We ran RPBE//rev-vdW-DF2 on cleavage of SiH3SiHSiH3* into SiH3SiH* and SiH3* on MnP-type RhSi(011) terminated by Si (axis convention b < a < c) (remark: not checked against measurements; an adsorbate has partly split) and found that its surface reaction energy ΔE, each adsorbate in its own cell is -0.54 eV.
We ran r2SCAN+rVV10//rev-vdW-DF2 on Rh(CH3C(O)CHC(CH2)O)(C2H4)2 adsorbed on Rh(111) precovered with 15.9 Si per nm² (lateral cell area: 1.57 nm²) (remark: the same calculation in rev-vdW-DF2 missed its lab check on clean surfaces; the slab's lower magnetic state isn't used; it binds differently on the clean surface) and found that its shift in adsorption energy vs. the clean surface (positive if weaker) is 0.17 eV.
When the aqueous deprotonation with ligand loss [Cu(NO3)(H2O)5]⁺ → [Cu(NO3)(OH)(H2O)3] + H2O + H⁺ (ligand, in any protonation state: nitrate) is calculated with PBE0-D3(BJ)/SMD//B3LYP-D4 with no outer waters and a literature proton hydration energy (remark: the same calculation in ωB97M-V/SMD missed its lab check; the method's mean absolute error on like measurements is 4.1 log units), the acidity constant pK_a at 25 °C is 6.1.
We ran optB88-vdW//rev-vdW-DF2 on the reaction Ir(EtCp)(chd)* + H* → Ir(chd)* + EtCpH* on Ir(111) (EtCpH: 1-ethylcyclopentadiene, chd: 1,3-cyclohexadiene) (remark: this method puts whole depositions too far uphill) and found that its surface reaction energy ΔE, each adsorbate in its own cell is -2.42 eV.
We ran vdW-DF2 on EtI adsorbed on bare RuO2(110) (non-dissociative adsorption, θ = 0.85 nm⁻²) (remark: the same calculation in r2SCAN+rVV10 missed its lab check) and found that its adsorption energy (negative if bound) is -1.11 eV.
When the elementary step cyclo[CCH(O)CHCHCHCH]* → cyclo[CCH(O)CCHCHCH]* + H* on the Mo(111) surface is calculated with RPBE//rev-vdW-DF2, the intrinsic activation energy of the surface step, from the adsorbed reactant is 0.81 eV.
When a free-standing (111) film of 5 cation layers cut from polar orthorhombic (Pca21) HfO2 (polar axis c, with 4 H2O taken up on each face per 45 Å² cell) is calculated with r2SCAN on r2SCAN+rVV10 geometries (remark: not checked against measurements; includes the effect of the field from its faces' net charge), the surface excess energy per unit area relative to the parent crystal and gaseous H2O at 0 K, averaged over both sides is -0.195 J m⁻² and the E_form from bulk monoclinic P21/c and free molecular H2O at 0 K is 6.9 meV per cation.
We ran r2SCAN+rVV10 on the reaction Ru(tmm)(CO)3 → Ru(tmm)(CO)2* + CO* (Ru(tmm)(CO)3 = tricarbonyl(trimethylenemethane)ruthenium) at a full inhibitor layer of N,N-dimethylaniline (bound by PhNMe2 → C8H10N* + ½ H2; 1.9 per nm²), less one molecule per cell, on Ru (0001), bare (slab cell with a surface area of 1.57 nm²) (remark: not checked against measurements) and found that its TS energy relative to separated reactants is -4.26 eV, its ETS(inhibited) − ETS(uninhibited), each at its best site is -0.32 eV and its reaction energy to the adsorbed products, relative to the separated reactants is -4.43 eV.
When an O atom (bonded to 4 Zn; 2.80 Å from the defect) at an O vacancy (charge 0; the missing O was bonded to 1 In and 3 Zn; nearest metals Zn at 1.7 Å, In at 1.9 Å, Zn at 2.1 Å, Zn at 2.4 Å and Zn at 3.2 Å) in amorphous In-Zn oxide (In:Zn = 1:3) is calculated with LAK on r2SCAN geometries (remark: such values missed their lab check; a learned potential made the glass; it may ionize in a larger cell), the nuclear quadrupole coupling constant C_Q of ¹⁷O is -3.62 MHz.
We ran r2SCAN meta-GGA on wurtzite AlN with Mg on 16.7% of the cation sites and Ta on 8.33% of the cation sites ((0001) film at +2% biaxial strain, one quasi-random Al36Mg8Ta4N48 cell) (remark: not checked against measurements) and found that its static relative permittivity εr normal to c at constant strain is 8.88 and its static dielectric constant along c at fixed strain is 11.07.
We ran r2SCAN ΔSCF on the F–Al complex (F_{O}–Al_{Hf}) in HfO4Zr (space group Pc, monoclinic) (polar orthorhombic phase, Hf and Zr in alternate (001) planes, charge 0, on the O site with 2 Hf at 2.04 to 2.13 Å and 1 Zr at 2.17 Å, atom: Hf with 6 O at 2.01 to 2.25 Å and 1 F at 2.39 Å, 2.4 Å from the defect) (remark: such values missed their lab check, which had only other elements; the frozen core may make Hf's shifts 10 to 20% too large) and found that its binding-energy shift of the Hf 4f photoemission peak from its position in the defect-free material is 0.21 eV, its initial-state Hf 4f binding-energy shift with respect to the pristine crystal is 0.19 eV and its final-state term of the Hf 4f CLS (referenced to the defect-free bulk) is 0.02 eV.
We ran r2SCAN on r2SCAN+rVV10 geometries on an O atom (bonded to C, and to Zr of the surface; accepting an H bond from O) of intact adsorbed acetylacetone (enol) on hydroxylated m-ZrO2(-111) at a bridging OH coverage of 4.5 nm⁻² (adsorbed at an areal density of 0.75/nm²) (remark: at best metastable, as a reacted form is lower; a bond of the surface opens) and found that its initial-state Bader charge of O (no core hole) is -1.26 e, its Bader charge on O in the core-hole state, including the charge of the hole is -0.74 e and its Bader electron gain ΔN of the adsorbate in response to core ionization (overestimates the transferred charge) is 0.27.
We ran HSE06-D3(BJ)//r2SCAN+rVV10 with a ωB97M-V cluster correction on the etch step (*Si)(*SiH)2SiH + HF(g) + H2O(g) → (*Si)(*SiH)SiHF + *SiH2 + H2O(g) (HF breaking the Si-Si chain bond, with H2O as the proton's relay) on Si(110), with one H on each top Si atom (1.25 nm² cell) (remark: r2SCAN+rVV10 missed its lab check on barriers; a lower path may exist) and found that its E_act (adsorbed reactants → TS) is 2.31 eV, its barrier height relative to the separated reactants is 1.67 eV and its ΔE‡_rev (adsorbed products → TS) is 2.16 eV.
We ran RPBE + defect scattering theory on nitrogen displaced off-center from the copper lattice site in AlCu (space group C2/m, monoclinic) (Cu site, Wyckoff position 4i, nearest neighbor Al at 2.38 Å, β = 125°) (remark: not checked against measurements) and found that its direction-averaged residual resistivity per atomic percent in the dilute limit is 22.9 μΩ cm per at.%.
When thermal ALD of MoSi2 on Si-terminated tetragonal MoSi2(112) from MoH2Cp2, then Si2Cl6, then H2 (doses: 10 Pa for 2 s then 100 Pa for 10 s then 100 Pa for 10 s, with 5 s purges) is calculated with a mean-field microkinetic model on rev-vdW-DF2 (worse than guessing on published processes) (remark: this model missed its lab check; growth from the precursor alone may be false; the model has no sink for the precursor's carbon, so any that stays limits growth; no growth of MoSi2, with solid SiC favoured; that may be false, as this functional puts deposition too far uphill), the net growth per cycle (GPC) of Mo at 400 °C is 0.00 atoms/nm² and the net growth per cycle (GPC) of Si at 400 °C is 0.00 atoms/nm².
When wurtzite-structure Al0.75Sc0.25N with 4.17% of its cation sites occupied by La (zero external stress, random alloy modelled by one Al34Sc12La2N48 SQS) is calculated with DFT-LDA, the open-circuit longitudinal sound velocity along the c axis is 8.72 km/s.
When an O atom (bonded to 2 Ga and 2 Zn; 2.81 Å from the defect) at interstitial H (charge -1; as H on metal; nearest metals Ga at 1.5 Å, Ga at 2.3 Å, Zn at 2.5 Å, Zn at 3.0 Å and Ga at 3.1 Å) in amorphous oxide with a metal composition of In:Ga:Zn = 1:1:4 is calculated with r2SCAN meta-GGA (remark: such values missed their lab check; a learned potential made the glass; usually not the lowest form at this charge), the nuclear quadrupole coupling constant C_Q of ¹⁷O is 2.90 MHz and the η (EFG) is 0.79.
We ran HSE06 hybrid DFT on a C interstitial in trigonal FOY (remark: a lower state may be missing; the host's gap may be too narrow; this method missed its lab check) and found that its (2+/4+) thermodynamic transition level above the valence band edge is 2.87 eV, its (2+/4+) thermodynamic transition level below the conduction band edge is 3.76 eV, its (+/2+) thermodynamic transition level above the valence band edge is 3.32 eV, its (+/2+) thermodynamic transition level below the conduction band edge is 3.30 eV, its (0/+) thermodynamic transition level above the valence band edge is 4.05 eV and its (0/+) thermodynamic transition level below the conduction band edge is 2.58 eV.
We ran harmonic transition-state theory on r2SCAN+rVV10//rev-vdW-DF2 on the reaction TiCl4* + Si* → TiCl3* + SiCl* on Si-terminated TiSi(210) (axes b < c < a) (remark: the same calculation in rev-vdW-DF2 missed its lab check on barriers; a lower minimum lies just before the saddle) and found that its lg(kf/s⁻¹) at 200 °C, site-normalised, unit coverages is 2.7, its lg(kf/s⁻¹) at 300 °C, site-normalised, unit coverages is 4.4 and its lg(kf/s⁻¹) at 400 °C, site-normalised, unit coverages is 5.6.
We ran HSE06 on r2SCAN+rVV10 geometries on (In, Nb):HfO2, antipolar orthorhombic Pbca, In/(all cations) = 6.25%, Nb/(all cations) = 6.25% (zero external stress, random alloy modelled by one Hf28In2Nb2O64 SQS) (remark: not checked against measurements) and found that its relative energy with respect to the ferroelectric Pca2_1 phase is -9.3 meV per formula unit.
When the reaction of HF with SiF3–GeH3 (model compound for SiGe) that cleaves the Si–Ge linkage in aqueous solution (explicit solvation by 3 further H2O, 1 mol dm⁻³ etchant, by an associative mechanism) is calculated with r2SCAN-D4/SMD//B3LYP-D4 (remark: this method missed its lab check), the Gibbs energy ΔG of the post-reactive complex relative to the reactants at infinite separation (25 °C) is -88.2 kJ/mol.
When a vacancy of O next to a vacancy of O in alpha-quartz SiO2 (space group P3221) (charge +1, spin 1/2, about C1 symmetry, nucleus: Si with 4 O at 1.61 to 1.62 Å, 3.07 Å from the atom with the most spin) is calculated with r2SCAN on HSE06 geometries (remark: this charge is never the stable one; the isotropic part lacks core polarization), the isotropic HFCC of ²⁹Si is -24.1 MHz and the axial spin-dipolar term b of the ²⁹Si A-tensor (A∥ = a_iso + 2b) is -1.80 MHz.
When CH3NCH(ads) on β-Mo2N(001) (Mo/N-term.) is calculated with r2SCAN+rVV10//rev-vdW-DF2 (remark: the same calculation in rev-vdW-DF2 missed its lab check), the formation energy referenced to gas-phase CH4, NH3 and H2 is 1.29 eV.
When interstitial Fe in β-Si3N4 (space group P63/m) (net spin 2 μB at charge -2 and 1 μB at charge -3) is calculated with r2SCAN meta-GGA (remark: the same atoms are lower as another defect; may be a broken-symmetry spin state), the mass-weighted displacement ΔQ between charge states -2 and -3 is 2.56 amu^½ Å and the maximum atomic displacement between charge states -2 and -3 is 0.28 Å.
When Y/Nb co-doped tetragonal ZrO2 (P42/nmc) with 12.5% Y and 12.5% Nb on the cation sites (zero external stress, random alloy modelled by one Zr24Y4Nb4O64 SQS) is calculated with DFT-LDA (remark: the same calculation in r2SCAN+rVV10 missed its lab check), the relative energy with respect to the ferroelectric Pca2_1 phase is -27.8 meV per formula unit.
When the reaction Y* + F* + SiH4(g) → YH* + SiH3F(g) at a top Y atom (originally bonded to 8 F) on YF3(010) (1.66 nm² cell) is calculated with RPBE//r2SCAN+rVV10 (remark: not checked against measurements), the reaction energy of the ligand's uptake is 1.21 eV.
We ran transition-state theory on rev-vdW-DF2//r2SCAN+rVV10 on the reaction [C2H3O2]* + HfCl4 → Cl* + [C2H3O2]HfCl3* at a full inhibitor layer of acetic acid (bound by AcOH + OH* → C2H3O2* + H2O; 4.1 per nm²), less one molecule per cell, on amorphous MoO3 surface bearing 4.1 OH groups per square nanometer, a model of the native oxide on Mo metal (surface cell area 1.46 nm², p = 10 Pa) (remark: not checked against measurements; a structure isn't fully relaxed; one patch of a glass that a learned potential made; other bonds change too; the product can fall back, so it assumes a further step that takes 1 s; the reference layer relaxed to a lower form; with estimated vibrations) and found that its log10 of the net rate per site in s⁻¹ at 150 °C, ignoring competing reactions is -0.5, its log10 of the net rate per site in s⁻¹ at 250 °C, ignoring competing reactions is -3.1 and its log10 of the net rate per site in s⁻¹ at 350 °C, ignoring competing reactions is -4.8.
We ran LAK on r2SCAN geometries on an O atom (bonded to 1 In and 2 Ga; 3.83 Å from the defect) at interstitial H (charge +1; as a hydroxyl; nearest metals Ga at 2.3 Å, Ga at 2.5 Å, Zn at 2.6 Å, In at 2.7 Å and Zn at 3.2 Å) in amorphous oxide with a metal composition of In:Ga:Zn = 2:2:1 (remark: such values missed their lab check; a learned potential made the glass) and found that its nuclear quadrupole coupling constant C_Q of ¹⁷O is 3.68 MHz.
When the CHC* adlayer on ε-TaN(10-11) (N termination) (lateral cell area: 1.12 nm²) is calculated with rev-vdW-DF2 (remark: not checked against measurements; at best metastable in rev-vdW-DF2), the adsorbate formation energy averaged over the layer, 8.9 nm⁻², with chemical potentials set by CH4(g) and H2(g) is 3.37 eV and the adsorbate formation energy averaged over the layer, 10.7 nm⁻², with chemical potentials set by CH4(g) and H2(g) is 3.57 eV.
We ran r2SCAN ΔSCF on r2SCAN+rVV10 geometries on a surface O atom (bonded to H and 2 Al; donating an H bond to O; 2.5 Å below the adsorbate-free surface's top heavy atom) beside reacted CF3COOH (split into C2F3O2 (on Al) and H (on O)) on amorphous Al2O3 with a surface OH density of 7.2 nm⁻² (adsorbed at an areal density of 0.90/nm²) (remark: its lab check passed, but had no case like this; one small patch, and a learned potential made the glass; the surface is metastable, as it has a lower form; other products may be lower) and found that its O 1s core-level binding energy (CLBE, from the surface's pre-adsorption vacuum level, aligned to one measured peak) is 538.15 eV, its binding energy offset of the oxygen 1s photoemission peak from the substrate's own peak is 2.12 eV, its initial-state O 1s chemical shift referenced to the substrate signal is 1.52 eV and its relaxation contribution to the O 1s chemical shift with respect to the substrate peak is 0.60 eV.
When interstitial P diffusion in 4H-CSi (path: the lowest for long-range travel within one plane, charge +3) is calculated with HSE06 hybrid DFT (remark: not checked against measurements), the migration energy is 1.23 eV.
When gaseous [ZnF2]2 (name: zinc difluoride dimer) is calculated with ωB97M-V//ωB97X-D3(BJ), the energy of the rearranged cation relative to the cation at the neutral geometry is -0.52 eV and the ΔE_relax of the anion (neutral geometry → rearranged minimum) is -1.12 eV.